When N at a vacancy of W near W on Si's site in W5Si3 (I4/mcm, #140) (replacing one 8h Si atom) is calculated with DFT-r2SCAN (remark: not checked against measurements; may not be converged with the cell's size), the formation energy relative to that of off-center N on Si's site, at the 8h Si site is -0.77 eV.